DFT-HSE06 predicts that a Ge vacancy near the interface of pseudomorphic Si0.5Ge0.5 on Si(001) (7.8 Å into the Si0.5Ge0.5 from interface 1, at a site bonded to 2 Ge + 2 Si) (remark: one site in one model; a nearby site is lower; a lower state of another sort isn't counted; this method missed its lab check) has an effective correlation energy U (charge -1) of 0.13 eV.
DFT-HSE06 predicts that H_i near the interfaces of the Hf0.5Zr0.5O2/SiO2/Si(001) stack (1.5 Å into the amorphous Hf0.5Zr0.5O2 from interface 3, the second interface of SiO2 with Hf0.5Zr0.5O2, bonded to 1 O at charge +1, bonded to 1 Hf at charge -1) (remark: one site in one model; this method missed its lab check) has an isotropic H-1 hyperfine coupling of the atom with the most spin (charge state 0) of 1329.9 MHz.
PBE0-D3(BJ)//ωB97X-D3(BJ) predicts that the gas-phase dissociative electron attachment e⁻ + Sn(O)Me2 → Sn(O)Me + CH3⁻ (remark: not checked against measurements) has a thermochemical threshold energy at 0 K of 2.28 eV.
RPBE on r²SCAN+rVV10 geometries predicts that one Sn atom on freestanding single-layer graphene hosting a DV(555-777) defect (remark: not checked against measurements) has a barrier to pass through the sheet from where it lands of 7.45 eV.
rev-vdW-DF2 predicts that one V atom on a free-standing 1H-NbS2 monolayer with a top-bottom S vacancy pair at the closest possible separation (saddle-point geometry for through-sheet diffusion) has a deformation energy of the sheet of 4.64 eV.
HSE06 ΔSCF on r²SCAN geometries predicts that a Zn atom (neighbours O at 1.90, 1.94, 1.97 and 1.98 Å; nearest metal Zn at 2.81 Å) in amorphous ternary oxide containing gallium and zinc in a mole ratio of 5 to 1 (no defects, quench #1) (remark: not checked against measurements; a learned potential made the glass) has a core-level Zn 2p binding-energy shift (relative to its element's mean in the defect-free film) of -0.56 eV.
HISS predicts that oxygen vacancy (V_O) close to the interface between amorphous Al2O3 and amorphous InGaZn4O7 (6.4 Å into the amorphous InGaZn4O7 from interface 1, total charge +2, reaction: H in the O vacancy + H on a nearby anion → the vacancy + H2) (remark: one path at one site in one model; not checked against measurements) has a forward barrier of 1.31 eV.
DFT-HSE06 predicts that Sc3RuC4 [C2/m] (crystal structure from r²SCAN, cell edges b, c, a in order of increasing length) has a product ρλ of resistivity and mean free path (constant mean free path, from the conductivity's mean over directions) of 31.8 ×10⁻¹⁶ Ω m².